CrMoV2 in F-43m / DFT-r2SCAN (remark: without LO-TO splitting) / highest optical phonon frequency at Γ 311 cm⁻¹
NS in P21/c, at 1.5 GPa / PET-OMat-S+D3(BJ) (machine-learned potential) (remark: without LO-TO splitting) / highest optical phonon frequency at Γ 969 cm⁻¹
ZrHf2N in Immm / PET-OMat-S (machine-learned potential) (remark: without LO-TO splitting) / highest optical phonon frequency at Γ 557 cm⁻¹
ZrAs2O6F2 in P-3m1, at 8 GPa / rVV10 (remark: without LO-TO splitting) / highest optical phonon frequency at Γ 985 cm⁻¹
MnV3Hf2 in R-3m / DFT-r2SCAN (remark: without LO-TO splitting) / highest optical phonon frequency at Γ 318 cm⁻¹
Ga7P2As3Sb2 in R3m / DFT-PBEsol (remark: without LO-TO splitting) / highest optical phonon frequency at Γ 350 cm⁻¹
Na3H2F in Immm / PET-MAD-S 1.6 (machine-learned potential) (remark: without LO-TO splitting) / highest optical phonon frequency at Γ 833 cm⁻¹
ZnMg3CdS2Te3 in Cm / DFT-PBEsol (remark: without LO-TO splitting) / highest optical phonon frequency at Γ 344 cm⁻¹
SnY in Cmcm / SevenNet-0 (machine-learned potential) (remark: without LO-TO splitting) / highest optical phonon frequency at Γ 134 cm⁻¹
Mo2ZrO8 in C2/m / HSE06+D3(BJ) (remark: without LO-TO splitting) / highest optical phonon frequency at Γ 1045 cm⁻¹
Mg6TiO8 in Fm-3m / DFT-PBEsol (remark: without LO-TO splitting) / highest optical phonon frequency at Γ 650 cm⁻¹
Mn3CrMo2 in R-3m, +0.5% biaxial strain in the (0001) plane / DFT-HSE06 (remark: without LO-TO splitting) / highest optical phonon frequency at Γ 329 cm⁻¹
B2 InRh, +0.8% biaxial strain in the (110) plane / HISS (remark: without LO-TO splitting) / highest optical phonon frequency at Γ 184 cm⁻¹
AlGa3P3Sb in Amm2 / PET-OMAD-S (machine-learned potential) (remark: without LO-TO splitting) / highest optical phonon frequency at Γ 437 cm⁻¹
KVCl3 in P63/mmc / DFT-HSE06 (remark: not the ground state; without LO-TO splitting) / highest optical phonon frequency at Γ 333 cm⁻¹
BiBa2Na2Sb in P-4m2 / PET-MAD-S 1.6 (machine-learned potential) (remark: without LO-TO splitting) / highest optical phonon frequency at Γ 153 cm⁻¹
Cd2Si2PSbAs2 in C2 / DFT-r2SCAN (remark: without LO-TO splitting) / highest optical phonon frequency at Γ 447 cm⁻¹
PbCsCl3 in R-3c / DFT-r2SCAN (remark: without LO-TO splitting) / highest optical phonon frequency at Γ 253 cm⁻¹
Cr2Ni in Fmmm, on the lattice of Nb2Ni / DFT-HSE06 (remark: without LO-TO splitting) / highest optical phonon frequency at Γ 199 cm⁻¹
Sn2Si7C in R3m / MACE-MPA-0 (machine-learned potential) (remark: without LO-TO splitting) / highest optical phonon frequency at Γ 561 cm⁻¹
CdI2-type GeI2 in P-3m1, +1.5% biaxial strain in the (0001) plane / DFT (LDA) (remark: without LO-TO splitting) / highest optical phonon frequency at Γ 174 cm⁻¹
gamma-CuTi-type AgTi, +3.6% shear strain between [100] and [001] / MACE-MPA-0 (machine-learned potential) (remark: without LO-TO splitting) / highest optical phonon frequency at Γ 283 cm⁻¹
SnInAg10 in C2/m / DFT-PBEsol (remark: without LO-TO splitting) / highest optical phonon frequency at Γ 169 cm⁻¹
BaHBrCl in Pm, +1% biaxial strain in the (001) plane / DFT-PBEsol (remark: doubtful: two programs disagree under PBEsol; without LO-TO splitting) / highest optical phonon frequency at Γ 4122 cm⁻¹